Computed values

Q: What does r2SCAN+rVV10 give for the C$_{14}$H$_{10}$HgN$_{6}$S$_{2}$ (20$\bar{1}$) surface (C2/c) (top layer CNS (out of CHNS), then H (out of CH$_{2}$), H (out of CH), half a layer of C, half a layer of C, Hg, HN, half a layer of C, half a layer of C, CHNS, C (out of CH), CH (out of CH$_{2}$) and 2 N and, on the other side, top layer H (out of CH$_{2}$), then H (out of CH), half a layer of C, half a layer of C, HN, half a layer of C, half a layer of C, CHNS, C (out of CH), CH (out of CH$_{2}$), 2 N, CH$_{2}$, CH, H (out of CHNS) and 2 C)?
A: The offset of occupied surface levels above the VB edge is 0.21 eV, the offset of the empty surface band minimum below the bulk CBM is 0.21 eV and the azimuthally averaged mean surface stress (tensile > 0) is 0.0 N/m.

Q: What does r2SCAN+U give for the MnRbO$_{2}$ (110) surface (P$\bar{1}$) (top layer Rb, then Rb)?
A: The offset of occupied surface levels above the VB edge is 0.31 eV and the isotropic surface stress f (tensile positive) is 0.3 N/m.

Task: estimate the r2SCAN meta-GGA result for the Zn$_{2}$Ge$_{3}$O$_{8}$ (110) surface (C2/m) (top layer O, then O and Zn).
Answer: offset of occupied surface levels above the VB edge 0.19 eV and isotropic surface stress f (tensile positive) 1.7 N/m

Q: What does r2SCAN meta-GGA give for the CuRbO$_{2}$ (100) surface (Cmcm) (top layer CuRbO2, then CuRbO2)?
A: The offset of occupied surface levels above the VB edge is 0.52 eV and the isotropic surface stress f (tensile positive) is -0.1 N/m.

Task: estimate the r2SCAN+rVV10 result for the (103) surface of Ba2TeF2 (I4/mmm) (ending in F over Ba).
Answer: offset of occupied surface levels above the VB edge 0.45 eV and isotropic surface stress f (tensile positive) 0.7 N/m

Q: What does r2SCAN+U give for the (100) surface of Fe2TiO5 (Cmcm) (ending in half a plane of Fe2TiO5 over Fe2TiO5)?
A: The offset of occupied surface levels above the VB edge is 0.14 eV, the offset of the empty surface band minimum below the bulk CBM is 0.22 eV and the isotropic surface stress f (tensile positive) is 2.3 N/m.

Q: What does r2SCAN meta-GGA give for the Ca$_{3}$SiN$_{3}$F (021) surface (C2/c) (top layer half a layer of Ca$_{2}$N$_{2}$, then Ca)?
A: The offset of occupied surface levels above the VB edge is 0.20 eV, the offset of the empty surface band minimum below the bulk CBM is 1.28 eV and the isotropic surface stress f (tensile positive) is 0.5 N/m.

Q: What does r2SCAN+rVV10 give for the (010) surface of C8H7NdO9 (P-1) (ending in Nd over HO3) (remark: 4f levels left out)?
A: The offset of occupied surface levels above the VB edge is 0.51 eV and the isotropic surface stress f (tensile positive) is 0.6 N/m.

Task: estimate the r2SCAN meta-GGA result for the Li$_{4}$TeO$_{5}$ (1$\bar{1}$3) surface (P$\bar{1}$) (top layer Li$_{4}$TeO$_{5}$, then Li$_{4}$TeO$_{5}$).
Answer: offset of occupied surface levels above the VB edge 1.65 eV, offset of the empty surface band minimum below the bulk CBM 0.88 eV and isotropic surface stress f (tensile positive) 1.5 N/m

Q: What does r2SCAN meta-GGA give for the 10H-SiC (11$\bar{2}$0) surface (P3m1) (top layer SiC, then SiC)?
A: The offset of occupied surface levels above the VB edge is 0.41 eV, the offset of the empty surface band minimum below the bulk CBM is 0.83 eV and the isotropic surface stress f (tensile positive) is -1.2 N/m.

Q: What does r2SCAN meta-GGA give for the cubic W$_{2}$HfO$_{8}$ (110) surface (top layer O (out of Hf$_{2}$W$_{2}$O$_{5}$), then O, W, O, O, 2 O, O, Hf$_{2}$W$_{2}$O$_{4}$ (out of Hf$_{2}$W$_{2}$O$_{5}$) and O)?
A: The offset of occupied surface levels above the VB edge is 0.53 eV and the isotropic surface stress f (tensile positive) is 0.3 N/m.

Task: estimate the r2SCAN meta-GGA result for the (11$\bar{1}$) facet of two-layer pseudowollastonite (CaSiO$_{3}$) (top layer O, then SiO, O and Ca).
Answer: offset of occupied surface levels above the VB edge 0.50 eV, offset of the empty surface band minimum below the bulk CBM 0.36 eV and isotropic surface stress f (tensile positive) -0.2 N/m

Q: What does r2SCAN meta-GGA give for the pyrochlore-type Sc$_{2}$Si$_{2}$O$_{7}$ (110) surface (top layer half a layer of ScSi, then 2 O)?
A: The offset of occupied surface levels above the VB edge is 0.46 eV and the isotropic surface stress f (tensile positive) is 3.3 N/m.

Q: What does r2SCAN meta-GGA give for the VTaO$_{5}$ (001) surface (P4/n) (top layer O (out of 5 O), then Ta, 4 O (out of 5 O) and 2 V)?
A: The offset of occupied surface levels above the VB edge is 0.18 eV and the isotropic surface stress f (tensile positive) is 1.1 N/m.

Q: What does r2SCAN meta-GGA give for the YB$_{3}$O$_{6}$ (011) surface (Ibam) (top layer O, then O and B)?
A: The offset of occupied surface levels above the VB edge is 0.56 eV and the isotropic surface stress f (tensile positive) is 2.3 N/m.

Q: What does r2SCAN meta-GGA give for the IrLa$_{6}$O$_{12}$ (10$\bar{1}$1) surface (R$\bar{3}$) (top layer O, then LaO)?
A: The offset of occupied surface levels above the VB edge is 0.22 eV, the offset of the empty surface band minimum below the bulk CBM is 0.10 eV and the isotropic surface stress f (tensile positive) is -0.4 N/m.

Task: estimate the r2SCAN meta-GGA result for the (001) surface of Sr2CaMoO6 (Pmmn) (ending in half a plane of O over 2 Sr).
Answer: offset of occupied surface levels above the VB edge 0.40 eV and isotropic surface stress f (tensile positive) 0.3 N/m

Task: estimate the r2SCAN+rVV10 result for the In$_{3}$RbS$_{5}$ (100) surface (P2/m) (top layer half a layer of S, then S and InS).
Answer: offset of occupied surface levels above the VB edge 0.42 eV and isotropic surface stress f (tensile positive) 0.5 N/m

Q: What does r2SCAN meta-GGA give for the (10-10) surface of InAlO3 (P63/mmc) (ending in AlO2 over In2O2)?
A: The offset of occupied surface levels above the VB edge is 0.64 eV, the offset of the empty surface band minimum below the bulk CBM is 0.53 eV and the isotropic surface stress f (tensile positive) is 1.1 N/m.

Task: estimate the r2SCAN+U result for the trirutile VTa$_{2}$O$_{6}$ (100) surface (top layer 2 O, then O).
Answer: offset of occupied surface levels above the VB edge 0.21 eV and isotropic surface stress f (tensile positive) -0.2 N/m

Task: estimate the r2SCAN meta-GGA result for the (001) surface of KSb2(PO4)(SO4)2 (P-1) (ending in O over S, 2 O, O and K).
Answer: offset of occupied surface levels above the VB edge 0.13 eV and isotropic surface stress f (tensile positive) 0.1 N/m

Q: What does r2SCAN meta-GGA give for the BaGeF$_{6}$ (10$\bar{1}$0) surface (R$\bar{3}$m) (top layer F (out of 3 F), then 2 F (out of 3 F) and BaGe)?
A: The offset of occupied surface levels above the VB edge is 0.44 eV and the isotropic surface stress f (tensile positive) is 0.7 N/m.

Task: estimate the r2SCAN meta-GGA result for the Hf$_{7}$Ca$_{2}$O$_{16}$ (01$\bar{1}$2) surface (R$\bar{3}$) (top layer O, then O, O, Hf and Ca).
Answer: offset of occupied surface levels above the VB edge 0.56 eV, offset of the empty surface band minimum below the bulk CBM 0.52 eV and isotropic surface stress f (tensile positive) 1.9 N/m

Task: estimate the r2SCAN meta-GGA result for the Au$_{5}$Y$_{2}$F$_{21}$ (010) surface (P2/c) (top layer 2 F, then 2 F, Au, 2 F, Au$_{2}$F$_{4}$ and 2 F).
Answer: offset of occupied surface levels above the VB edge 1.26 eV, offset of the empty surface band minimum below the bulk CBM 0.11 eV and isotropic surface stress f (tensile positive) 0.1 N/m

Q: What does r2SCAN meta-GGA give for the BaSb$_{2}$O$_{6}$ (0001) surface (P$\bar{3}$1m) (top layer half a layer of Ba, then 3 O)?
A: The offset of occupied surface levels above the VB edge is 0.21 eV and the isotropic surface stress f (tensile positive) is -0.7 N/m.

Q: What does r2SCAN meta-GGA give for the NaSbF$_{6}$ (100) surface (Fm$\bar{3}$m) (top layer F, then NaSbF$_{4}$)?
A: The offset of occupied surface levels above the VB edge is 0.13 eV and the isotropic surface stress f (tensile positive) is 0.2 N/m.

Task: estimate the r2SCAN meta-GGA result for the Li$_{8}$SiO$_{6}$ (10$\bar{1}$0) surface (P6$_{3}$cm) (top layer Li, then LiO).
Answer: offset of occupied surface levels above the VB edge 0.17 eV, offset of the empty surface band minimum below the bulk CBM 1.26 eV and isotropic surface stress f (tensile positive) 0.3 N/m

Q: What does r2SCAN meta-GGA give for the (010) surface of Ag2Te4O11 (P-1) (ending in half a plane of O over half a plane of O and O)?
A: The offset of occupied surface levels above the VB edge is 0.35 eV and the isotropic surface stress f (tensile positive) is 0.0 N/m.

Task: estimate the r2SCAN meta-GGA result for the Ti$_{3}$La$_{4}$O$_{12}$ (10$\bar{1}$1) surface (R$\bar{3}$) (top layer O, then Ti).
Answer: offset of occupied surface levels above the VB edge 0.24 eV and isotropic surface stress f (tensile positive) 0.2 N/m

Task: estimate the r2SCAN meta-GGA result for the VHoO$_{4}$ (101) surface (I4$_{1}$/amd) (top layer Ho, then 2 O) (remark: 4f levels left out).
Answer: offset of occupied surface levels above the VB edge 0.23 eV and isotropic surface stress f (tensile positive) -0.2 N/m

Task: estimate the r2SCAN meta-GGA result for the CuCaF$_{4}$ (100) surface (I4/mcm) (top layer 2 F, then CaCu).
Answer: offset of occupied surface levels above the VB edge 0.20 eV and isotropic surface stress f (tensile positive) 0.3 N/m

Task: estimate the r2SCAN meta-GGA result for the Ti$_{2}$HfSr$_{3}$O$_{9}$ (10$\bar{1}$2) surface (P$\bar{3}$m1) (top layer half a layer of O, then Sr$_{3}$HfTi$_{2}$O$_{3}$).
Answer: offset of occupied surface levels above the VB edge 0.12 eV and isotropic surface stress f (tensile positive) 1.2 N/m